DFT results

CsMoCl4 [P4/mbm] / r2SCAN+rVV10 / theoretical Eg^dir: 1.22 eV
V3CoB2 [Amm2] / PBE / density ρ: 6.41 g/cc / ΔE vs. competing phases: 45 meV per atom / cohesion energy: 6.20 eV per atom / density of states at the Fermi level: 0.56 per eV per atom